Relaxed structures from a DFT study of Bi on Ir's site at the 1/2⟨110⟩ 60° dislocation in Ir (Fm-3m)

They can include metastable forms and reference structures, such as a clean host or a free molecule. Learned potentials proposed many of the starting structures, and made any amorphous part.

The defect in the dipole's cell (BiIr629), relaxed in PBEsol with the first 417 atoms held:
630
Lattice="41.2196 0 -0.6772 1.2199 26.5685 0.7014 0 0 8.1259" pbc="T T T"
Ir 34.02 0.874 -0.262
Ir 29.19 1.041 -0.292
Ir 24.336 1.26 -0.314
Ir 38.848 0.854 -0.192
Ir 35.643 3.057 -0.193
Ir 30.854 3.17 -0.224
Ir 26.027 3.374 -0.24
Ir 32.51 5.323 -0.163
Ir 27.737 5.492 -0.171
Ir 22.82 5.698 -0.175
Ir 40.429 3.069 -0.131
Ir 37.247 5.254 -0.142
Ir 24.94 7.872 -0.109
Ir 20.484 8.04 -0.073
Ir 26.536 10.019 -0.053
Ir 16.011 7.983 0.024
Ir 21.998 10.23 -0.01
Ir 23.564 12.403 0.025
Ir 17.475 10.246 0.074
Ir 19.005 12.484 0.07
Ir 15.953 14.682 0.139
Ir 20.551 14.695 0.09
Ir 22.118 16.889 0.12
Ir 12.946 10.178 0.213
Ir 14.444 12.432 0.158
Ir 11.351 14.57 0.23
Ir 23.715 19.074 0.159
Ir 25.382 21.24 0.206
Ir 11.497 7.925 0.259
Ir 9.859 12.287 0.304
Ir 27.056 23.379 0.269
Ir 28.732 25.497 0.338
Ir 23.893 25.694 0.313
Ir 8.376 9.992 0.387
Ir 5.27 12.09 0.448
Ir 6.76 14.384 0.36
Ir 2.274 7.549 0.544
Ir 6.922 7.704 0.468
Ir 3.773 9.811 0.503
Ir 2.463 0.949 0.604
Ir 3.997 3.19 0.607
Ir 0.762 5.301 0.563
Ir 5.506 5.436 0.586
Ir 7.292 1.122 0.678
Ir 8.803 3.365 0.669
Ir 10.305 5.602 0.677
Ir 12.145 1.304 0.775
Ir 17.028 1.386 0.948
Ir 13.699 3.519 0.879
Ir 21.9 1.357 1.022
Ir 18.641 3.585 1.041
Ir 36.431 0.846 1.119
Ir 31.609 0.943 1.074
Ir 26.766 1.15 1.052
Ir 33.252 3.097 1.143
Ir 28.447 3.265 1.122
Ir 23.597 3.489 1.104
Ir 15.245 5.711 1.092
Ir 38.034 3.048 1.187
Ir 34.88 5.274 1.2
Ir 39.614 5.263 1.228
Ir 30.131 5.398 1.186
Ir 25.317 5.599 1.183
Ir 20.22 5.746 1.175
Ir 27.206 7.746 1.238
Ir 18.258 8.008 1.315
Ir 22.705 7.995 1.259
Ir 24.265 10.141 1.319
Ir 2.131 25.277 1.271
Ir 19.733 10.259 1.379
Ir 21.284 12.469 1.398
Ir 22.851 14.649 1.43
Ir 5.482 23.209 1.39
Ir 6.988 25.452 1.382
Ir 13.752 7.978 1.495
Ir 15.216 10.219 1.49
Ir 16.726 12.467 1.462
Ir 13.652 14.636 1.533
Ir 18.251 14.704 1.465
Ir 24.428 16.827 1.468
Ir 15.171 16.891 1.512
Ir 19.802 16.921 1.481
Ir 12.038 19.034 1.535
Ir 16.707 19.131 1.51
Ir 21.382 19.122 1.511
Ir 8.789 21.141 1.481
Ir 13.537 21.285 1.504
Ir 18.272 21.353 1.531
Ir 10.291 23.387 1.456
Ir 15.081 23.522 1.514
Ir 11.82 25.629 1.454
Ir 12.154 12.372 1.579
Ir 9.054 14.484 1.645
Ir 10.546 16.768 1.584
Ir 7.398 18.868 1.626
Ir 23.007 21.306 1.554
Ir 24.653 23.467 1.613
Ir 19.867 23.557 1.579
Ir 16.652 25.742 1.564
Ir 21.483 25.749 1.647
Ir 9.222 7.81 1.74
Ir 10.664 10.097 1.656
Ir 7.565 12.187 1.735
Ir 5.95 16.577 1.71
Ir 26.309 25.604 1.682
Ir 6.079 9.893 1.807
Ir 0.049 0.886 1.904
Ir 1.602 3.119 1.934
Ir 3.131 5.362 1.928
Ir 4.603 7.618 1.871
Ir 4.875 1.031 1.997
Ir 6.399 3.274 1.99
Ir 7.892 5.521 1.958
Ir 9.719 1.218 2.072
Ir 11.224 3.461 2.081
Ir 14.583 1.353 2.225
Ir 19.468 1.397 2.347
Ir 16.165 3.555 2.34
Ir 12.782 5.647 2.277
Ir 34.02 0.874 2.447
Ir 29.19 1.041 2.416
Ir 24.336 1.26 2.395
Ir 21.138 3.581 2.435
Ir 38.848 0.854 2.517
Ir 35.643 3.057 2.515
Ir 30.854 3.17 2.485
Ir 26.027 3.374 2.469
Ir 32.51 5.323 2.546
Ir 27.737 5.492 2.538
Ir 17.706 5.741 2.507
Ir 22.82 5.698 2.534
Ir 40.429 3.069 2.577
Ir 37.247 5.254 2.567
Ir 24.94 7.872 2.6
Ir 20.484 8.04 2.636
Ir 16.011 7.983 2.732
Ir 26.536 10.019 2.656
Ir 21.998 10.23 2.698
Ir 23.564 12.403 2.733
Ir 4.559 25.355 2.693
Ir 17.475 10.246 2.783
Ir 19.005 12.484 2.778
Ir 15.953 14.682 2.848
Ir 20.551 14.695 2.799
Ir 17.486 16.921 2.847
Ir 22.118 16.889 2.828
Ir 6.395 21.055 2.807
Ir 11.166 21.22 2.848
Ir 7.888 23.301 2.78
Ir 12.688 23.464 2.837
Ir 9.407 25.544 2.772
Ir 12.946 10.178 2.922
Ir 14.444 12.432 2.867
Ir 11.351 14.57 2.938
Ir 12.857 16.839 2.896
Ir 9.711 18.96 2.923
Ir 14.371 19.093 2.871
Ir 19.045 19.142 2.863
Ir 23.715 19.074 2.867
Ir 25.382 21.24 2.915
Ir 15.905 21.333 2.87
Ir 20.639 21.343 2.898
Ir 17.475 23.554 2.904
Ir 14.233 25.7 2.857
Ir 11.497 7.925 2.968
Ir 9.859 12.287 3.013
Ir 8.244 16.68 2.993
Ir 27.056 23.379 2.977
Ir 22.258 23.529 2.953
Ir 28.732 25.497 3.046
Ir 23.893 25.694 3.022
Ir 19.07 25.762 2.969
Ir 8.376 9.992 3.096
Ir 6.76 14.384 3.069
Ir 6.922 7.704 3.177
Ir 3.773 9.811 3.212
Ir 5.27 12.09 3.156
Ir 2.463 0.949 3.312
Ir 3.997 3.19 3.316
Ir 0.762 5.301 3.272
Ir 5.506 5.436 3.295
Ir 2.274 7.549 3.253
Ir 7.292 1.122 3.386
Ir 8.803 3.365 3.377
Ir 10.305 5.602 3.386
Ir 12.145 1.304 3.484
Ir 13.699 3.519 3.587
Ir 17.028 1.386 3.657
Ir 21.9 1.357 3.731
Ir 18.641 3.585 3.749
Ir 36.431 0.846 3.828
Ir 31.609 0.943 3.783
Ir 26.766 1.15 3.761
Ir 28.447 3.265 3.831
Ir 23.597 3.489 3.813
Ir 15.245 5.711 3.801
Ir 38.034 3.048 3.895
Ir 33.252 3.097 3.852
Ir 34.88 5.274 3.908
Ir 39.614 5.263 3.937
Ir 30.131 5.398 3.894
Ir 25.317 5.599 3.892
Ir 20.22 5.746 3.883
Ir 27.206 7.746 3.947
Ir 18.258 8.008 4.023
Ir 22.705 7.995 3.968
Ir 24.265 10.141 4.028
Ir 2.131 25.277 3.98
Ir 19.733 10.259 4.088
Ir 21.284 12.469 4.106
Ir 22.851 14.649 4.139
Ir 5.482 23.209 4.098
Ir 6.988 25.452 4.091
Ir 13.752 7.978 4.203
Ir 15.216 10.219 4.199
Ir 16.726 12.467 4.17
Ir 13.652 14.636 4.241
Ir 18.251 14.704 4.174
Ir 24.428 16.827 4.177
Ir 15.171 16.891 4.221
Ir 19.802 16.921 4.19
Ir 12.038 19.034 4.244
Ir 16.707 19.132 4.218
Ir 21.382 19.122 4.219
Ir 8.789 21.141 4.19
Ir 13.537 21.285 4.213
Ir 18.272 21.353 4.239
Ir 10.291 23.387 4.164
Ir 15.081 23.522 4.222
Ir 11.82 25.629 4.163
Ir 12.154 12.372 4.288
Ir 10.546 16.768 4.292
Ir 7.398 18.868 4.335
Ir 23.007 21.306 4.263
Ir 24.653 23.467 4.322
Ir 19.867 23.557 4.287
Ir 16.652 25.742 4.273
Ir 9.222 7.81 4.449
Ir 10.664 10.097 4.365
Ir 7.565 12.187 4.444
Ir 9.054 14.484 4.353
Ir 5.95 16.577 4.419
Ir 26.309 25.604 4.39
Ir 21.483 25.749 4.355
Ir 6.079 9.893 4.516
Ir 0.049 0.886 4.613
Ir 1.602 3.119 4.642
Ir 3.131 5.362 4.637
Ir 4.603 7.618 4.579
Ir 4.875 1.031 4.705
Ir 6.399 3.274 4.699
Ir 7.892 5.521 4.667
Ir 9.719 1.218 4.78
Ir 11.224 3.461 4.79
Ir 14.583 1.353 4.933
Ir 16.165 3.555 5.048
Ir 12.782 5.647 4.985
Ir 29.19 1.041 5.125
Ir 24.336 1.26 5.103
Ir 19.468 1.397 5.056
Ir 21.138 3.581 5.144
Ir 34.02 0.874 5.156
Ir 38.848 0.854 5.226
Ir 35.643 3.057 5.224
Ir 30.854 3.17 5.194
Ir 26.027 3.374 5.178
Ir 27.737 5.492 5.246
Ir 17.706 5.741 5.216
Ir 22.82 5.698 5.243
Ir 40.429 3.069 5.286
Ir 32.51 5.323 5.254
Ir 37.247 5.254 5.275
Ir 24.94 7.872 5.308
Ir 20.484 8.04 5.344
Ir 16.011 7.983 5.441
Ir 26.536 10.019 5.365
Ir 21.998 10.23 5.407
Ir 23.564 12.403 5.442
Ir 4.559 25.355 5.402
Ir 17.475 10.246 5.492
Ir 19.005 12.484 5.487
Ir 20.551 14.695 5.508
Ir 22.118 16.889 5.537
Ir 6.395 21.055 5.516
Ir 7.888 23.301 5.489
Ir 12.688 23.464 5.546
Ir 9.407 25.544 5.481
Ir 12.946 10.178 5.63
Ir 14.444 12.432 5.576
Ir 11.351 14.57 5.647
Ir 15.953 14.682 5.556
Ir 12.857 16.839 5.605
Ir 17.486 16.921 5.556
Ir 9.711 18.96 5.631
Ir 14.371 19.093 5.58
Ir 19.045 19.142 5.572
Ir 23.715 19.074 5.576
Ir 11.166 21.22 5.557
Ir 25.382 21.24 5.623
Ir 15.905 21.333 5.579
Ir 20.639 21.343 5.607
Ir 17.475 23.554 5.613
Ir 14.233 25.7 5.565
Ir 11.497 7.925 5.676
Ir 9.859 12.287 5.722
Ir 8.244 16.68 5.702
Ir 27.056 23.379 5.686
Ir 22.258 23.529 5.662
Ir 23.893 25.694 5.73
Ir 19.07 25.762 5.678
Ir 8.376 9.992 5.804
Ir 6.76 14.384 5.778
Ir 28.732 25.497 5.755
Ir 6.922 7.704 5.885
Ir 3.773 9.811 5.921
Ir 5.27 12.09 5.865
Ir 2.463 0.949 6.021
Ir 3.997 3.19 6.024
Ir 0.762 5.301 5.981
Ir 5.506 5.436 6.003
Ir 2.274 7.549 5.961
Ir 7.292 1.122 6.095
Ir 8.803 3.365 6.086
Ir 10.305 5.602 6.094
Ir 12.145 1.304 6.192
Ir 13.699 3.519 6.296
Ir 17.028 1.386 6.366
Ir 21.9 1.357 6.439
Ir 36.431 0.846 6.537
Ir 31.609 0.943 6.492
Ir 26.766 1.15 6.47
Ir 28.447 3.265 6.539
Ir 23.597 3.489 6.521
Ir 18.641 3.585 6.458
Ir 15.245 5.711 6.509
Ir 38.034 3.048 6.604
Ir 33.252 3.097 6.561
Ir 34.88 5.274 6.617
Ir 39.614 5.263 6.645
Ir 30.131 5.398 6.603
Ir 25.317 5.599 6.6
Ir 20.22 5.746 6.592
Ir 27.206 7.746 6.655
Ir 18.258 8.008 6.732
Ir 22.705 7.995 6.677
Ir 24.265 10.141 6.737
Ir 2.131 25.277 6.689
Ir 19.733 10.259 6.796
Ir 21.284 12.469 6.815
Ir 22.851 14.649 6.848
Ir 5.482 23.209 6.807
Ir 6.988 25.452 6.799
Ir 13.752 7.978 6.912
Ir 15.216 10.219 6.908
Ir 16.726 12.467 6.879
Ir 18.251 14.704 6.882
Ir 24.428 16.827 6.886
Ir 15.171 16.891 6.929
Ir 19.802 16.921 6.899
Ir 16.707 19.132 6.927
Ir 21.382 19.122 6.928
Ir 8.789 21.141 6.899
Ir 13.537 21.285 6.922
Ir 18.272 21.353 6.948
Ir 10.291 23.387 6.873
Ir 15.081 23.522 6.931
Ir 11.82 25.629 6.871
Ir 12.154 12.372 6.997
Ir 13.652 14.636 6.95
Ir 10.546 16.768 7.001
Ir 7.398 18.868 7.043
Ir 12.038 19.034 6.952
Ir 23.007 21.306 6.971
Ir 24.653 23.467 7.03
Ir 19.867 23.557 6.996
Ir 16.652 25.742 6.982
Ir 10.664 10.097 7.074
Ir 9.054 14.484 7.062
Ir 5.95 16.577 7.128
Ir 26.309 25.604 7.099
Ir 21.483 25.749 7.064
Ir 9.222 7.81 7.158
Ir 6.079 9.893 7.224
Ir 7.565 12.187 7.153
Ir 0.049 0.886 7.322
Ir 3.131 5.362 7.346
Ir 4.603 7.618 7.288
Ir 4.875 1.031 7.414
Ir 1.602 3.119 7.351
Ir 6.399 3.274 7.407
Ir 7.892 5.521 7.376
Ir 9.719 1.218 7.489
Ir 11.224 3.461 7.498
Ir 14.583 1.353 7.642
Ir 12.782 5.647 7.694
Ir 19.468 1.397 7.765
Ir 16.165 3.555 7.757
Ir 21.138 3.581 7.852
Ir 17.706 5.741 7.925
Ir 4.559 25.355 8.11
Ir 6.395 21.055 8.225
Ir 7.888 23.301 8.198
Ir 9.407 25.544 8.19
Ir 12.857 16.839 8.313
Ir 17.486 16.921 8.265
Ir 9.711 18.96 8.34
Ir 14.371 19.093 8.289
Ir 19.045 19.142 8.28
Ir 11.166 21.22 8.266
Ir 15.905 21.333 8.287
Ir 20.639 21.343 8.316
Ir 12.688 23.464 8.254
Ir 17.475 23.554 8.321
Ir 14.233 25.7 8.274
Ir 8.244 16.68 8.411
Ir 22.258 23.529 8.371
Ir 19.07 25.762 8.387
Ir 34.147 7.496 -0.12
Ir 38.824 7.464 -0.117
Ir 29.5 7.639 -0.12
Ir 35.733 9.685 -0.087
Ir 40.368 9.7 -0.113
Ir 31.113 9.807 -0.074
Ir 37.294 11.887 -0.07
Ir 38.817 14.137 -0.06
Ir 40.349 16.379 -0.081
Ir 41.809 18.628 -0.054
Ir 32.681 11.953 -0.036
Ir 28.115 12.178 -0.008
Ir 34.241 14.089 -0.006
Ir 29.702 14.344 0.035
Bi 35.819 16.384 0.022
Ir 25.143 14.57 0.064
Ir 31.271 16.501 0.086
Ir 26.722 16.739 0.109
Ir 32.847 18.633 0.145
Ir 37.332 18.708 0.117
Ir 28.331 18.902 0.161
Ir 35.252 20.914 0.225
Ir 30.18 21.046 0.214
Ir 40.247 20.888 0.27
Ir 36.847 23.041 0.347
Ir 31.897 23.156 0.289
Ir 3.666 16.476 0.445
Ir 38.472 25.222 0.43
Ir 33.593 25.286 0.366
Ir 2.174 14.209 0.513
Ir 41.785 23.077 0.464
Ir 0.672 11.951 0.55
Ir 36.484 7.465 1.237
Ir 41.16 7.494 1.233
Ir 31.816 7.553 1.233
Ir 41.105 14.158 1.248
Ir 33.418 9.724 1.276
Ir 38.054 9.67 1.254
Ir 28.817 9.901 1.288
Ir 34.989 11.905 1.309
Ir 39.592 11.91 1.259
Ir 30.396 12.069 1.334
Ir 36.554 14.061 1.347
Ir 3.972 20.986 1.341
Ir 25.84 12.298 1.362
Ir 31.978 14.229 1.374
Ir 27.426 14.462 1.405
Ir 38.116 16.368 1.352
Ir 39.56 18.623 1.403
Ir 33.499 16.413 1.461
Ir 29 16.628 1.453
Ir 35.039 18.691 1.54
Ir 30.602 18.781 1.511
Ir 26.031 19 1.515
Ir 32.653 20.937 1.572
Ir 37.781 20.891 1.609
Ir 27.771 21.152 1.566
Ir 29.472 23.273 1.633
Ir 34.337 23.066 1.661
Ir 39.33 23.052 1.744
Ir 36.029 25.226 1.747
Ir 31.159 25.385 1.705
Ir 4.468 14.286 1.793
Ir 40.915 25.246 1.846
Ir 1.462 9.745 1.893
Ir 2.973 12.01 1.858
Ir 1.395 16.409 1.88
Ir 2.842 18.654 1.853
Ir 1.48 20.937 2.42
Ir 34.147 7.495 2.59
Ir 38.824 7.463 2.594
Ir 29.501 7.639 2.589
Ir 35.733 9.68 2.622
Ir 40.37 9.697 2.594
Ir 31.111 9.806 2.636
Ir 37.298 11.872 2.645
Ir 38.828 14.129 2.649
Ir 40.358 16.378 2.629
Ir 32.69 11.975 2.674
Ir 28.115 12.178 2.701
Ir 34.263 14.157 2.703
Ir 29.701 14.342 2.743
Ir 41.811 18.634 2.657
Ir 3.047 23.115 2.665
Ir 25.143 14.569 2.772
Ir 35.809 16.371 2.776
Ir 31.256 16.508 2.806
Ir 26.72 16.739 2.819
Ir 37.305 18.586 2.791
Ir 32.827 18.644 2.87
Ir 28.328 18.901 2.868
Ir 30.182 21.047 2.923
Ir 35.264 20.932 2.951
Ir 40.242 20.884 2.982
Ir 31.898 23.157 2.998
Ir 5.108 18.754 3.08
Ir 36.858 23.046 3.058
Ir 38.472 25.224 3.138
Ir 33.592 25.289 3.074
Ir 2.176 14.21 3.22
Ir 3.668 16.476 3.154
Ir 41.782 23.075 3.173
Ir 0.673 11.949 3.257
Ir 36.486 7.462 3.946
Ir 41.161 7.495 3.942
Ir 31.817 7.555 3.942
Ir 33.419 9.731 3.983
Ir 38.052 9.68 3.964
Ir 28.817 9.903 3.997
Ir 34.991 11.916 4.012
Ir 39.598 11.91 3.967
Ir 30.398 12.07 4.042
Ir 36.546 14.118 4.032
Ir 41.112 14.15 3.955
Ir 38.089 16.356 4.037
Ir 3.972 20.985 4.05
Ir 25.839 12.298 4.071
Ir 31.98 14.233 4.082
Ir 27.424 14.465 4.114
Ir 33.544 16.405 4.128
Ir 39.547 18.62 4.11
Ir 29.009 16.627 4.164
Ir 35.071 18.621 4.198
Ir 30.594 18.785 4.223
Ir 26.032 19.002 4.224
Ir 32.677 20.946 4.281
Ir 37.773 20.869 4.3
Ir 27.771 21.152 4.275
Ir 29.472 23.272 4.341
Ir 34.346 23.072 4.368
Ir 31.159 25.385 4.413
Ir 4.467 14.285 4.502
Ir 39.326 23.049 4.451
Ir 36.029 25.231 4.455
Ir 1.462 9.746 4.602
Ir 2.973 12.01 4.567
Ir 1.385 16.409 4.592
Ir 2.845 18.65 4.56
Ir 40.91 25.244 4.555
Ir 1.481 20.935 5.128
Ir 34.147 7.495 5.298
Ir 38.823 7.464 5.299
Ir 29.501 7.639 5.297
Ir 35.733 9.681 5.329
Ir 40.369 9.697 5.304
Ir 31.111 9.805 5.343
Ir 37.301 11.867 5.332
Ir 38.834 14.121 5.346
Ir 40.364 16.372 5.321
Ir 32.69 11.975 5.382
Ir 28.115 12.178 5.41
Ir 34.263 14.156 5.42
Ir 35.827 16.351 5.395
Ir 41.805 18.631 5.365
Ir 3.048 23.115 5.374
Ir 29.7 14.341 5.453
Ir 25.143 14.569 5.482
Ir 31.263 16.505 5.501
Ir 26.72 16.739 5.525
Ir 37.301 18.586 5.532
Ir 32.836 18.643 5.558
Ir 28.327 18.901 5.58
Ir 35.258 20.934 5.638
Ir 30.182 21.047 5.631
Ir 40.244 20.885 5.69
Ir 31.898 23.158 5.706
Ir 5.107 18.754 5.789
Ir 36.847 23.049 5.76
Ir 38.468 25.223 5.847
Ir 33.592 25.288 5.784
Ir 2.176 14.209 5.931
Ir 3.667 16.475 5.86
Ir 41.785 23.075 5.882
Ir 0.673 11.95 5.968
Ir 36.484 7.465 6.654
Ir 41.16 7.494 6.651
Ir 31.816 7.553 6.651
Ir 33.418 9.726 6.689
Ir 38.053 9.671 6.676
Ir 28.816 9.9 6.706
Ir 34.991 11.905 6.716
Ir 39.592 11.909 6.679
Ir 30.395 12.069 6.749
Ir 36.563 14.049 6.698
Ir 41.105 14.158 6.668
Ir 38.132 16.347 6.701
Ir 25.839 12.298 6.779
Ir 31.977 14.226 6.79
Ir 27.426 14.462 6.823
Ir 33.507 16.398 6.811
Ir 39.552 18.62 6.818
Ir 3.973 20.985 6.759
Ir 28.999 16.629 6.873
Ir 35.053 18.686 6.886
Ir 30.604 18.781 6.929
Ir 26.03 19.001 6.933
Ir 32.654 20.938 6.989
Ir 37.785 20.902 6.986
Ir 27.771 21.153 6.983
Ir 34.337 23.067 7.082
Ir 29.472 23.273 7.05
Ir 31.159 25.385 7.122
Ir 4.467 14.286 7.21
Ir 39.332 23.054 7.162
Ir 36.028 25.226 7.164
Ir 1.462 9.745 7.311
Ir 2.973 12.01 7.276
Ir 1.393 16.41 7.301
Ir 2.842 18.653 7.267
Ir 40.914 25.247 7.263
Ir 1.483 20.936 7.838
Ir 3.049 23.116 8.082
Ir 5.107 18.754 8.497
